Calculated properties

Calculations on anatase HfO2 (I41/amd) with PBE yield a theoretical density of 8.213 g/cm³, a mean nearest-neighbor separation of 2.067 Å, an a of 4.006 Å, a c-axis length of 10.61 Å and a mean Hf-site bond distance (CN = 6) of 2.092 Å. In experiments on HfO2 (tetragonal, P42/nmc), the density is 10 g/cm³ (high-temperature form). With PBE, we obtain for V2HF (P-4m2) a theoretical density of 4.846 g/cm³, a mean nearest-neighbor separation of 1.824 Å, an a of 2.838 Å, a c-axis length of 5.187 Å and a mean V-site bond distance (CN = 2) of 1.708 Å. Calculations on ScKH2F2 (R3m) with rev-vdW-DF2 yield a theoretical density of 2.503 g/cm³, a mean nearest-neighbor separation of 2.147 Å, an a of 3.729 Å, a c-axis length of 20.50 Å and a mean K-site bond distance (CN = 3) of 2.571 Å. With r2SCAN, we obtain for orthorhombic KYSn2O6 (Amm2) (relaxed from the Cm phase) a theoretical density of 5.782 g/cm³, a mean nearest-neighbor separation of 2.132 Å, an a of 8.098 Å, a b lattice parameter of 5.674 Å, a c-axis length of 5.768 Å and a minimum nearest-neighbour distance for Sn of 2.006 Å. Calculations on monoclinic TiPtSe4 (P2/m) with r²SCAN+D3(BJ) yield a theoretical density of 7.057 g/cm³, a mean nearest-neighbor separation of 2.530 Å, an a of 5.919 Å, a b lattice parameter of 3.641 Å, a c-axis length of 6.104 Å and a lattice angle β of the conventional cell of 91.26 degrees. With LDA, we obtain for cubic NaMoS3 (Pm-3m) a theoretical density of 3.533 g/cm³, a mean nearest-neighbor separation of 2.522 Å, an a of 4.659 Å and a mean S-site bond distance (CN = 2) of 2.329 Å. With PBE+D3(BJ), we obtain for tetragonal Zn4AsI5 (I4/mmm) a theoretical density of 5.370 g/cm³, a mean nearest-neighbor separation of 2.692 Å, an a of 5.538 Å, a c-axis length of 19.58 Å and an average first-shell bond length around the Zn site of 2.775 Å. Calculations on trigonal Tl2Ga2Se3Te (P3m1) with PBE+D3(BJ) yield a theoretical density of 6.643 g/cm³, a mean nearest-neighbor separation of 2.641 Å, an a of 4.015 Å, a c-axis length of 16.34 Å and a mean Tl-site bond distance (CN = 4) of 2.791 Å. Calculations on zinc-blende AlP (F-43m) with PBEsol yield a theoretical density of 2.353 g/cm³, a mean nearest-neighbor separation of 2.368 Å, an a of 5.469 Å and a mean P-site bond distance (CN = 4) of 2.368 Å. In the lab, it shows a density of 2.4 g/cm³ (cubic, 300 K) and a = 5.451 Å (cubic). Calculations on cubic VFe (Pm-3m) with PBEsol yield a theoretical density of 7.754 g/cm³, a mean nearest-neighbor separation of 2.458 Å, an a of 2.838 Å and a mean V-site bond distance (CN = 8) of 2.458 Å. Measurements on VFe (Pm-3m) find a = 2.91 Å (CsCl type). With PBEsol, we obtain for monoclinic ScTaO4 (P21) a theoretical density of 7.455 g/cm³, a mean nearest-neighbor separation of 2.009 Å, an a of 4.994 Å, a b lattice parameter of 5.050 Å, a c-axis length of 5.196 Å and a lattice angle β of the conventional cell of 99.77 degrees. With PBEsol, we obtain for TaW2Mo2C5 (P3m1) (P3m1 order with 7% unlike pairs) a theoretical density of 12.72 g/cm³, a mean nearest-neighbor separation of 2.186 Å, an a of 2.919 Å and a c-axis length of 28.32 Å. With PBE, we obtain for tetragonal InNaS (P4/mmm) a theoretical density of 3.365 g/cm³, a mean nearest-neighbor separation of 2.710 Å, an a of 3.968 Å, a c-axis length of 5.324 Å and a mean S-site bond distance (CN = 6) of 2.758 Å. Calculations on tetragonal Pb3Mg3S2Se4 (P4mm) with r2SCAN yield a theoretical density of 6.016 g/cm³, a mean nearest-neighbor separation of 2.708 Å, an a of 4.149 Å, a c-axis length of 17.23 Å and a mean Mg-site bond distance (CN = 6) of 2.846 Å. With PBE+D3(BJ), we obtain for TiReS4 (P-6m2) a theoretical density of 5.703 g/cm³, a mean nearest-neighbor separation of 2.404 Å, an a of 3.254 Å, a c-axis length of 11.51 Å and a mean Ti-site bond distance (CN = 6) of 2.414 Å. With PBE, we obtain for HfSiN2 (P4/mmm) a theoretical density of 8.690 g/cm³, a mean nearest-neighbor separation of 2.230 Å, an a of 3.153 Å, a c-axis length of 4.509 Å and a mean Si-site bond distance (CN = 6) of 2.238 Å. With PBE, we obtain for In2GaP3 (I-4m2) a theoretical density of 4.432 g/cm³, a mean nearest-neighbor separation of 2.493 Å, an a of 4.100 Å, a c-axis length of 17.49 Å and a mean P-site bond distance (CN = 4) of 2.517 Å. Calculations on cubic MnFe (Pm-3m) with PBEsol yield a theoretical density of 8.636 g/cm³, a mean nearest-neighbor separation of 2.401 Å, an a of 2.772 Å and a mean Mn-site bond distance (CN = 8) of 2.401 Å. With r2SCAN, we obtain for cubic perovskite CsMgF3 a theoretical density of 4.852 g/cm³, a mean nearest-neighbor separation of 2.266 Å, an a of 4.185 Å and a mean Cs-site bond distance (CN = 12) of 2.959 Å. Calculations on monoclinic TaHfC2 (C2/m) with PBE yield a theoretical density of 13.45 g/cm³, a mean nearest-neighbor separation of 2.255 Å, an a of 10.69 Å, a b lattice parameter of 3.224 Å, a c-axis length of 9.106 Å and a lattice angle β of the conventional cell of 115.2 degrees. Measurements on Ta0.5Hf0.5C (alloy, rock salt, Fm-3m) find a density of 13.6 g/cm³ (X-ray diffraction). With r2SCAN, we obtain for La2LuAlO6 (P-6m2) a theoretical density of 6.421 g/cm³, a mean nearest-neighbor separation of 2.095 Å, an a of 3.781 Å, a c-axis length of 12.02 Å and a mean Lu-site bond distance (CN = 5) of 2.179 Å. With r2SCAN, we obtain for PbZnTe2 (R-3m) a theoretical density of 7.611 g/cm³, a mean nearest-neighbor separation of 2.994 Å, an a of 4.296 Å, a c-axis length of 21.61 Å and a mean Pb-site bond distance (CN = 6) of 3.230 Å. With PBEsol, we obtain for BiAlPAs (Cc) a theoretical density of 5.869 g/cm³, a mean nearest-neighbor separation of 2.470 Å, an a of 8.004 Å, a b lattice parameter of 10.14 Å, a c-axis length of 6.214 Å and a lattice angle β of the conventional cell of 129.9 degrees. With r2SCAN, we obtain for trigonal CdF2 (P3121) a theoretical density of 6.432 g/cm³, a mean nearest-neighbor separation of 2.232 Å, an a of 5.298 Å, a c-axis length of 4.792 Å and a minimum nearest-neighbour distance for Cd of 2.232 Å. Experimentally, CdF2 (Fm-3m) has a density of 6.33 g/cm³ (298 K). With PBEsol, we obtain for orthorhombic MnCoNi2 (Pmmm) a theoretical density of 9.014 g/cm³, a mean nearest-neighbor separation of 2.438 Å, an a of 2.462 Å, a b lattice parameter of 3.503 Å, a c-axis length of 4.940 Å and a mean Co-site bond distance (CN = 12) of 2.461 Å. With PBE, we obtain for orthorhombic AuCuNiSn (Pmn21) a theoretical density of 11.66 g/cm³, a mean nearest-neighbor separation of 2.698 Å, an a of 4.434 Å, a b lattice parameter of 4.760 Å, a c-axis length of 5.910 Å and a mean Au-site bond distance (CN = 12) of 2.823 Å. Calculations on In2TeS (P21/m) with LDA yield a theoretical density of 6.068 g/cm³, a mean nearest-neighbor separation of 2.725 Å, an a of 7.904 Å, a b lattice parameter of 6.750 Å, a c-axis length of 7.988 Å and a lattice angle β of the conventional cell of 90.88 degrees. Calculations on cubic Sb4Si3O12 (I-43d) with PBEsol yield a theoretical density of 4.697 g/cm³, a mean nearest-neighbor separation of 1.728 Å, an a of 10.26 Å and a mean Sb-site bond distance (CN = 3) of 2.025 Å. Calculations on trigonal Nb2Si6C5Ge3 (P3m1) with rev-vdW-DF2 yield a theoretical density of 4.618 g/cm³, a mean nearest-neighbor separation of 2.061 Å, an a of 3.106 Å, a c-axis length of 27.21 Å and an average first-shell bond length around the Nb site of 2.029 Å. With r2SCAN, we obtain for C15 CaAl2 (Fd-3m) a theoretical density of 2.458 g/cm³, a mean nearest-neighbor separation of 2.984 Å, an a of 7.980 Å and a mean Ca-site bond distance (CN = 16) of 3.345 Å. When CaAl2 (Fd-3m) is measured, the density is 2.405 g/cm³ (X-ray density) and a = 8.04 Å (C15 (Cu2Mg type), diffraction). Calculations on tetragonal ZrCd2 (I4/mmm) with PBEsol yield a theoretical density of 8.556 g/cm³, a mean nearest-neighbor separation of 3.035 Å, an a of 3.101 Å, a c-axis length of 12.76 Å and a mean Cd-site bond distance (CN = 10) of 3.056 Å. With rev-vdW-DF2, we obtain for β-SnS (Cmcm) a theoretical density of 5.190 g/cm³, a mean nearest-neighbor separation of 2.604 Å, an a of 4.086 Å, a b lattice parameter of 11.52 Å, a c-axis length of 4.102 Å and a mean Sn-site bond distance (CN = 5) of 2.847 Å. In experiments on SnS (herzenbergite, Pnma), the density is 5.22 g/cm³.